{"formula": "Zr2InC MAX phase", "case": "r2SCAN structure", "xc": "r²SCAN+SOC + Boltzmann transport with a constant relaxation time", "remark": "the same calculation in r2SCAN missed its lab check on Hall coefficients for a constant mean free path; the mean Hall coefficient's sign depends on the scattering that is assumed; so anisotropic that a polycrystal's value can lie far from the mean", "ordinary low-field Hall coefficient RH for B ∥ a at 295 K (negative for electrons) [×10⁻¹⁰ m³/C]": -3.23, "ordinary weak-field Hall coefficient at 295 K with the field along the c axis (negative for electron-like carriers) [×10⁻¹⁰ m³/C]": 2.43, "direction-averaged ordinary low-field Hall coefficient RH at 295 K (negative for electrons) [×10⁻¹⁰ m³/C]": -1.34}
{"formula": "Si(100)-(2×1):H with one H per dimer atom", "case": "butanal adsorbed, 1.18 nm² cell", "xc": "transition-state theory on HSE06-D3(BJ)//r²SCAN+rVV10", "remark": "not checked against measurements", "common logarithm of k_des in s⁻¹ for the molecularly adsorbed species leaving intact at 150 °C": 12.8}
{"formula": "O-site N dopant in amorphous InGaZnO (In/Ga/Zn = 5/1/6)", "case": "at an O site originally bonded to Zn at 1.94 Å, Zn at 1.97 Å, Zn at 2.03 Å, In at 2.10 Å", "xc": "HSE", "remark": "a learned potential made the glass; not checked against measurements, and a related check on crystals missed; one site in one model", "incorporation energy of ½N2 into the O vacancy (initial charge 0, final charge -1, Fermi energy at the CBM, negative if exothermic) [eV]": 1.17, "incorporation energy of ½N2 into the O vacancy (initial charge +2, final charge -1, Fermi energy at the CBM, negative if exothermic) [eV]": 1.82}
{"formula": "Cu native-oxide surrogate, Cu2O(100) with 5.6 bridging OH per square nanometer", "case": "(cyclopentadienyl)trimethoxohafnium adsorbed, 1.43 nm² cell", "xc": "optB88-vdW//r²SCAN+rVV10", "remark": "not checked against measurements", "molecular adsorption energy, E(surface + molecule) − E(surface) − E(molecule) [eV]": -1.23}
{"formula": "Ru(0001)-(1×1)-H with H in all fcc hollows", "case": "C atom (in C8H25MoN4; bonded to 3 H and N; one of 8 alike) of reacted Mo(NMe2)4 (turned into C8H25MoN4 (with H from the slab, on Ru)), coverage 0.99 per nm²", "xc": "r²SCAN ΔSCF on r²SCAN+rVV10 geometries", "remark": "not checked against measurements; other products may be lower", "core-level C 1s binding-energy shift (relative to C bonded to 3 H and N in gaseous Mo(NMe2)4, after adding the adsorbate-free surface's work function) [eV]": 0.02, "initial-state part of the C 1s shift (relative to C bonded to 3 H and N in gaseous Mo(NMe2)4, after adding the adsorbate-free surface's work function) [eV]": 1.85, "final-state (screening) part of the C 1s shift (relative to C bonded to 3 H and N in gaseous Mo(NMe2)4, after adding the adsorbate-free surface's work function) [eV]": -1.83}
{"formula": "Cl-for-O substitution in amorphous In-Zn oxide with 5 In to every 1 Zn", "case": "at an O site originally bonded to Zn at 2.04 Å, In at 2.27 Å, In at 2.32 Å, In at 2.43 Å, In at 2.53 Å", "xc": "r²SCAN", "remark": "a learned potential made the glass; not checked against measurements; one site in one model", "incorporation energy of ½Cl2 into the O vacancy (initial charge +2, final charge +1, Fermi energy at the CBM, negative if exothermic) [eV]": -1.46}
{"formula": "WSi2", "sg": "I4/mmm", "case": "Sn migration by the vacancy mechanism, on Si's site, paired with a vacancy of Si", "xc": "r²SCAN", "remark": "this method missed its lab check; may not be converged with the cell's size", "diffusion activation energy at constant vacancy concentration [eV]": 0.36}
{"formula": "first transition state (TS1) for HF2⁻ attack on WO2(OH)-OWO2OH (a cluster representing WO3) leading to W–O bond rupture in water", "case": "3 further explicit waters, etchant at 1 mol/L, a path on which the metal first binds the new group; at this point: W-F forms", "xc": "ωB97M-V/SMD//B3LYP-D4", "bond order (Wiberg) of the W–O linkage to the departing fragment": 0.98, "intrinsic atomic orbital partial charge on the central tungsten atom [e]": 2.12, "charge of the departing O atom in the intrinsic atomic orbital basis [e]": -0.82, "forming-bond W–F Wiberg index": 0.04}
{"formula": "vacancy-compensated Pb-doped Pca2₁ Hf0.5Zr0.5O2, Pb on 6.25% of cation sites and vacancies on 3.12% of O sites", "case": "stress-free, one quasi-random Hf15Zr15Pb2O62 cell, uniform polarization reversal with the polar and spacer layers swapping roles", "xc": "HSE06 on r²SCAN+rVV10 geometries", "remark": "not checked against measurements", "polarization switching barrier [meV per formula unit]": 63.4}
{"formula": "Y4PdGa12", "sg": "Im-3m", "case": "r2SCAN structure", "xc": "HSE06 + Boltzmann transport with a constant relaxation time", "remark": "the same calculation in r2SCAN missed its lab check on Hall coefficients for a constant mean free path", "initial slope dρ_H/dB of the ordinary Hall resistivity at 295 K (negative if electron-like) [×10⁻¹⁰ m³/C]": 5.31}
{"formula": "bare monoclinic ZrO2(-111)", "case": "Cl atom (in ClH2Si; bonded to Si, and to Zr of the surface) of reacted SiH2Cl2 (split into ClH2Si (on O and Zr) and Cl (on Zr)), coverage 0.75 per nm²", "xc": "PBEsol ΔSCF on r²SCAN+rVV10 geometries", "remark": "not checked against measurements; other products may be lower", "Cl 2p3/2 core-level shift with respect to Si-bound Cl in gaseous SiH2Cl2 [eV]": -1.31}
{"formula": "gaseous AlH2Me⁻", "case": "doublet, anion of: dihydrido(methyl)aluminium", "xc": "ωB97X-D3(BJ)", "zero-point energy correction [eV]": 1.264, "lowest harmonic vibrational frequency [1/cm]": 158, "highest harmonic frequency [1/cm]": 3091}
{"formula": "a-InGaZnO4 (cooling rate 270 K/ps)", "case": "In atom (with a share of the trapped electrons; neighbours O at 2.16, 2.20, 2.25 and 2.30 Å; nearest metal Zn at 2.64 Å; 5.22 Å from the defect) at interstitial H (charge -1; as a hydroxyl; nearest metals Ga at 2.5 Å, Ga at 2.6 Å, Zn at 2.6 Å, Ga at 2.8 Å and Zn at 2.9 Å)", "xc": "r²SCAN ΔSCF", "remark": "not checked against measurements; a learned potential made the glass; it may ionize in a larger cell; metals trap two of the electrons, and in HSE06 such forms are almost never as stable as charge +1; without the cell's charged background, about 0.2 eV higher per unit of positive charge", "In 3d BE shift vs. mean In BE of the defect-free film [eV]": -0.73}
{"formula": "Cl at the Σ13 (431)[-111] symmetric tilt grain boundary in fcc Cu", "case": "one solute atom per 0.98 nm²", "xc": "GGA-PBEsol", "remark": "the same calculation in r2SCAN missed its lab check", "E_seg at the most favorable segregation site, relative to a substitutional site in bulk Cu (negative if bound) [eV]": -1.12}
{"formula": "Cu interstitial in a-GeS2", "case": "charge +1, mean over cells", "xc": "HSE06 on r²SCAN geometries", "remark": "not checked against measurements; a learned potential made the glass; the guest binds to a flaw of the glass in some cells", "migration energy barrier to a distance of 10 Å, referenced to the lowest site [eV]": 0.73}
{"formula": "α-gallium nitride", "case": "fluorine–lithium complex (F(N)–Li(Ga)), in its lowest form at each charge", "xc": "DD-r²SCAN", "remark": "not checked against measurements", "algebraically smallest eigenvalue of Pij, the elastic dipole tensor, in the 0 charge state (positive if the crystal expands) [eV]": 4.1, "intermediate eigenvalue of the elastic dipole tensor in charge state 0 (positive for lattice expansion) [eV]": 5.2, "largest principal value of the elastic dipole tensor in charge state 0 (positive for lattice expansion) [eV]": 5.3}